When melt-quenched amorphous SiO2-B2O3-Na2O-CaO-MgO (molar ratio 65:5:17.6:7.5:4.9) is calculated with r2SCAN+rVV10 (remark: a learned potential made the glass), the harmonic lattice specific heat CV at 500 K is 1.01 J/g·K and the harmonic lattice specific heat CV at 600 K is 1.07 J/g·K.
We ran r2SCAN+rVV10 on amorphous Si11As6Se83 (remark: a learned potential made the glass) and found that its harmonic lattice specific heat CV at 500 K is 0.332 J/g·K and its harmonic lattice specific heat CV at 600 K is 0.335 J/g·K.
We ran r2SCAN+rVV10 on melt-quenched amorphous S0.65Te0.27Ge0.08 (remark: a learned potential made the glass) and found that its harmonic lattice specific heat CV at 100 K is 0.247 J/g·K, its harmonic lattice specific heat CV at 150 K is 0.303 J/g·K, its harmonic lattice specific heat CV at 200 K is 0.337 J/g·K, its harmonic lattice specific heat CV at 250 K is 0.358 J/g·K, its harmonic lattice specific heat CV at 300 K is 0.371 J/g·K and its harmonic lattice specific heat CV at 400 K is 0.386 J/g·K.
When melt-quenched amorphous Al0.47Si0.35Ba0.18O1.59 is calculated with r2SCAN+rVV10 (remark: a learned potential made the glass), the harmonic lattice specific heat CV at 500 K is 0.730 J/g·K and the harmonic lattice specific heat CV at 600 K is 0.770 J/g·K.
When melt-quenched amorphous La0.75Hf0.25O1.63 is calculated with r2SCAN+rVV10 (remark: a learned potential made the glass), the harmonic lattice specific heat CV at 500 K is 0.349 J/g·K and the harmonic lattice specific heat CV at 600 K is 0.356 J/g·K.
We ran DFT-r2SCAN on amorphous Fe52P22Co18B8 (remark: a learned potential made the glass) and found that its harmonic lattice specific heat CV at 500 K is 0.501 J/g·K and its harmonic lattice specific heat CV at 600 K is 0.509 J/g·K.
We ran r2SCAN+rVV10 on amorphous Si15Ge6Se54Te25 (remark: a learned potential made the glass) and found that its harmonic lattice specific heat CV at 500 K is 0.292 J/g·K and its harmonic lattice specific heat CV at 600 K is 0.294 J/g·K.
We ran r2SCAN+rVV10 on melt-quenched amorphous hafnium aluminum oxynitride (Hf0.51Al0.49O1.411N0.23) (remark: a learned potential made the glass) and found that its harmonic lattice specific heat CV at 500 K is 0.438 J/g·K and its harmonic lattice specific heat CV at 600 K is 0.456 J/g·K.
We ran r2SCAN+rVV10 on amorphous Ge36As18Te46 (remark: a learned potential made the glass) and found that its harmonic lattice specific heat CV at 500 K is 0.250 J/g·K and its harmonic lattice specific heat CV at 600 K is 0.251 J/g·K.
We ran r2SCAN+rVV10 on melt-quenched amorphous Si0.54B0.4Li0.06O1.71 (remark: a learned potential made the glass) and found that its harmonic lattice specific heat CV at 500 K is 1.07 J/g·K and its harmonic lattice specific heat CV at 600 K is 1.16 J/g·K.
When amorphous Ca40Si38Al22 oxide is calculated with r2SCAN+rVV10 (remark: a learned potential made the glass), the harmonic lattice specific heat CV at 500 K is 0.920 J/g·K and the harmonic lattice specific heat CV at 600 K is 0.966 J/g·K.
When a-Fe0.64Co0.18B0.1Ta0.08 is calculated with DFT-r2SCAN (remark: a learned potential made the glass), the harmonic lattice specific heat CV at 100 K is 0.205 J/g·K, the harmonic lattice specific heat CV at 150 K is 0.280 J/g·K, the harmonic lattice specific heat CV at 200 K is 0.321 J/g·K, the harmonic lattice specific heat CV at 250 K is 0.345 J/g·K, the harmonic lattice specific heat CV at 300 K is 0.361 J/g·K and the harmonic lattice specific heat CV at 400 K is 0.377 J/g·K.
When melt-quenched amorphous silicon oxynitride (SiO0.8N0.8) is calculated with r2SCAN+rVV10 (remark: a learned potential made the glass), the harmonic lattice specific heat CV at 500 K is 0.962 J/g·K and the harmonic lattice specific heat CV at 600 K is 1.03 J/g·K.
We ran DFT-r2SCAN on a-Fe0.63Si0.18B0.12Nb0.07 (remark: a learned potential made the glass) and found that its harmonic lattice specific heat CV at 500 K is 0.489 J/g·K and its harmonic lattice specific heat CV at 600 K is 0.497 J/g·K.
We ran r2SCAN+rVV10 on amorphous C45Si26H22N7 at 2.226 g/cm³ (remark: a learned potential made the glass) and found that its harmonic lattice specific heat CV at 500 K is 1.20 J/g·K and its harmonic lattice specific heat CV at 600 K is 1.31 J/g·K.
We ran r2SCAN+rVV10 on melt-quenched amorphous silicon aluminum oxynitride (Si0.55Al0.45O1.06N0.476) (remark: a learned potential made the glass) and found that its harmonic lattice specific heat CV at 500 K is 0.985 J/g·K and its harmonic lattice specific heat CV at 600 K is 1.05 J/g·K.
When melt-quenched amorphous Zr0.55Ta0.31Nb0.07Ti0.07O2.19 is calculated with r2SCAN+rVV10 (remark: a learned potential made the glass), the harmonic lattice specific heat CV at 100 K is 0.156 J/g·K, the harmonic lattice specific heat CV at 150 K is 0.241 J/g·K, the harmonic lattice specific heat CV at 200 K is 0.307 J/g·K, the harmonic lattice specific heat CV at 250 K is 0.356 J/g·K, the harmonic lattice specific heat CV at 300 K is 0.392 J/g·K and the harmonic lattice specific heat CV at 400 K is 0.439 J/g·K.
We ran r2SCAN+rVV10 on melt-quenched amorphous SiCNH (atomic ratio Si:C:N:H = 64:10:18:8, 2.535 g/cm3) (remark: a learned potential made the glass) and found that its harmonic lattice specific heat CV at 100 K is 0.233 J/g·K, its harmonic lattice specific heat CV at 150 K is 0.402 J/g·K, its harmonic lattice specific heat CV at 200 K is 0.543 J/g·K, its harmonic lattice specific heat CV at 250 K is 0.656 J/g·K, its harmonic lattice specific heat CV at 300 K is 0.744 J/g·K and its harmonic lattice specific heat CV at 400 K is 0.865 J/g·K.
When melt-quenched amorphous Ti0.5Hf0.33Al0.17O1.92 is calculated with r2SCAN+rVV10 (remark: a learned potential made the glass), the harmonic lattice specific heat CV at 100 K is 0.161 J/g·K, the harmonic lattice specific heat CV at 150 K is 0.259 J/g·K, the harmonic lattice specific heat CV at 200 K is 0.339 J/g·K, the harmonic lattice specific heat CV at 250 K is 0.400 J/g·K, the harmonic lattice specific heat CV at 300 K is 0.446 J/g·K and the harmonic lattice specific heat CV at 400 K is 0.506 J/g·K.
We ran DFT-r2SCAN on a-Fe0.78Co0.12Zr0.1 (remark: a learned potential made the glass; some cells are partly ordered) and found that its harmonic lattice specific heat CV at 100 K is 0.235 J/g·K, its harmonic lattice specific heat CV at 150 K is 0.314 J/g·K, its harmonic lattice specific heat CV at 200 K is 0.353 J/g·K, its harmonic lattice specific heat CV at 250 K is 0.374 J/g·K, its harmonic lattice specific heat CV at 300 K is 0.386 J/g·K and its harmonic lattice specific heat CV at 400 K is 0.399 J/g·K.
When melt-quenched amorphous Al0.62Y0.21Hf0.17O1.59 is calculated with r2SCAN+rVV10 (remark: a learned potential made the glass), the harmonic lattice specific heat CV at 100 K is 0.172 J/g·K, the harmonic lattice specific heat CV at 150 K is 0.278 J/g·K, the harmonic lattice specific heat CV at 200 K is 0.367 J/g·K, the harmonic lattice specific heat CV at 250 K is 0.437 J/g·K, the harmonic lattice specific heat CV at 300 K is 0.492 J/g·K and the harmonic lattice specific heat CV at 400 K is 0.565 J/g·K.
We ran r2SCAN+rVV10 on amorphous La83Zr17 oxide (remark: a learned potential made the glass) and found that its harmonic lattice specific heat CV at 100 K is 0.176 J/g·K, its harmonic lattice specific heat CV at 150 K is 0.248 J/g·K, its harmonic lattice specific heat CV at 200 K is 0.296 J/g·K, its harmonic lattice specific heat CV at 250 K is 0.328 J/g·K, its harmonic lattice specific heat CV at 300 K is 0.349 J/g·K and its harmonic lattice specific heat CV at 400 K is 0.374 J/g·K.
We ran r2SCAN+rVV10 on amorphous Ge43Se57 (remark: a learned potential made the glass) and found that its harmonic lattice specific heat CV at 500 K is 0.321 J/g·K and its harmonic lattice specific heat CV at 600 K is 0.323 J/g·K.
When a-W0.58Ni0.28Si0.14 is calculated with DFT-r2SCAN (remark: a learned potential made the glass), the harmonic lattice specific heat CV at 100 K is 0.119 J/g·K, the harmonic lattice specific heat CV at 150 K is 0.151 J/g·K, the harmonic lattice specific heat CV at 200 K is 0.167 J/g·K, the harmonic lattice specific heat CV at 250 K is 0.176 J/g·K, the harmonic lattice specific heat CV at 300 K is 0.182 J/g·K and the harmonic lattice specific heat CV at 400 K is 0.188 J/g·K.
We ran r2SCAN+rVV10 on melt-quenched amorphous Al0.54Ba0.25Si0.16B0.05O1.46 (remark: a learned potential made the glass) and found that its harmonic lattice specific heat CV at 500 K is 0.664 J/g·K and its harmonic lattice specific heat CV at 600 K is 0.697 J/g·K.
When amorphous SiC:H (22 at.% Si, 57 at.% C and 21 at.% H, ρ = 2.175 g/cm³) is calculated with r2SCAN+rVV10 (remark: a learned potential made the glass), the harmonic lattice specific heat CV at 500 K is 1.23 J/g·K and the harmonic lattice specific heat CV at 600 K is 1.35 J/g·K.
When melt-quenched amorphous hafnium aluminum oxynitride (Hf0.95Al0.05O1.587N0.258) is calculated with r2SCAN+rVV10 (remark: a learned potential made the glass), the harmonic lattice specific heat CV at 100 K is 0.113 J/g·K, the harmonic lattice specific heat CV at 150 K is 0.167 J/g·K, the harmonic lattice specific heat CV at 200 K is 0.210 J/g·K, the harmonic lattice specific heat CV at 250 K is 0.243 J/g·K, the harmonic lattice specific heat CV at 300 K is 0.267 J/g·K and the harmonic lattice specific heat CV at 400 K is 0.298 J/g·K.
When melt-quenched amorphous Si6CH3 (1.992 g/cm3) is calculated with r2SCAN+rVV10 (remark: a learned potential made the glass; the alloy has partly unmixed), the harmonic lattice specific heat CV at 500 K is 1.03 J/g·K and the harmonic lattice specific heat CV at 600 K is 1.08 J/g·K.
When melt-quenched amorphous hafnium silicon zirconium oxynitride (Hf0.77Si0.15Zr0.08O0.959N0.694) is calculated with r2SCAN+rVV10 (remark: a learned potential made the glass), the harmonic lattice specific heat CV at 500 K is 0.333 J/g·K and the harmonic lattice specific heat CV at 600 K is 0.346 J/g·K.
When melt-quenched amorphous Si0.64C0.17N0.11O0.08 (2.235 g/cm3) is calculated with r2SCAN+rVV10 (remark: a learned potential made the glass), the harmonic lattice specific heat CV at 100 K is 0.246 J/g·K, the harmonic lattice specific heat CV at 150 K is 0.417 J/g·K, the harmonic lattice specific heat CV at 200 K is 0.557 J/g·K, the harmonic lattice specific heat CV at 250 K is 0.665 J/g·K, the harmonic lattice specific heat CV at 300 K is 0.749 J/g·K and the harmonic lattice specific heat CV at 400 K is 0.862 J/g·K.
We ran r2SCAN+rVV10 on amorphous Ge39Ga30Se31 (remark: a learned potential made the glass) and found that its harmonic lattice specific heat CV at 100 K is 0.222 J/g·K, its harmonic lattice specific heat CV at 150 K is 0.273 J/g·K, its harmonic lattice specific heat CV at 200 K is 0.298 J/g·K, its harmonic lattice specific heat CV at 250 K is 0.312 J/g·K, its harmonic lattice specific heat CV at 300 K is 0.319 J/g·K and its harmonic lattice specific heat CV at 400 K is 0.327 J/g·K.
When amorphous Fe88B12 is calculated with DFT-r2SCAN (remark: a learned potential made the glass), the harmonic lattice specific heat CV at 100 K is 0.237 J/g·K, the harmonic lattice specific heat CV at 150 K is 0.332 J/g·K, the harmonic lattice specific heat CV at 200 K is 0.386 J/g·K, the harmonic lattice specific heat CV at 250 K is 0.418 J/g·K, the harmonic lattice specific heat CV at 300 K is 0.438 J/g·K and the harmonic lattice specific heat CV at 400 K is 0.461 J/g·K.